r2SCAN+rVV10 gives the band of the bend of H bonded to two Si (the lower in wavenumber of 2 such; one mode per cell) at the reacting site after the step Cl* + H* → HCl(g) (with both atoms from the first of two neighbouring top atoms that aren't dimerised (SiH-Cl and SiH-H); each site atom also has an outer H) on otherwise H-covered Ge(001)-2×1, with its top layer of Si (2.6 nm² cell) (remark: not checked against measurements; this method's intensities are noisy on Si and Ge, and weak ones by twofold or more; the product may have lower forms) an IR intensity per cell with the field normal to the surface of 0.0 km/mol.
HSE06 on r2SCAN geometries gives a Zn atom (neighbours O at 2.00, 2.03 and 2.04 Å; H at 1.70 Å; nearest metal Zn at 3.08 Å; 1.7 Å from the defect) at an O vacancy holding two H (charge 0; as two H on metals; the missing O was bonded to 1 In and 3 Zn; nearest metals Zn at 1.9 Å, Zn at 2.1 Å, In at 2.1 Å, Zn at 2.8 Å and Zn at 3.3 Å) in amorphous indium gallium zinc oxide with an atomic ratio of In:Ga:Zn = 3:1:1 (remark: such values missed their lab check; a learned potential made the glass) a ⁶⁷Zn C_Q of -14.9 MHz and an asymmetry parameter of the nuclear quadrupole interaction of 0.52.